First-principles data

When AgSc2AsSe2 (space group I-4m2, No. 119) (+2% uniaxial deformation along [100]) is calculated with MACE-MPA-0 (machine-learned potential), the volume is 28.8 Å³ per atom.

We ran PET-OMAD-S (machine-learned potential) on Be8SeO7 (space group P3m1, No. 156) and found that its volume is 8.0 Å³ per atom.